Computed values

Task: estimate the harmonic transition-state theory on rev-vdW-DF2 result for the reaction RuCl4* → RuCl3* + Cl* on Al-terminated RuAl(100) precovered with 4.7 C2H5 per nm² (1.07 nm² cell) (remark: this method missed its lab check on clean surfaces' barriers; the barrier may be too high, as the path starts above the reactants' lowest state; the layer rearranges into a higher form than its reference, and a lower one may exist; may be too fast, as any rise to the separated fragments isn't counted).
Answer: log10 of the reaction probability per collision from the gas (300 °C, if the layer doesn't block it) 0.0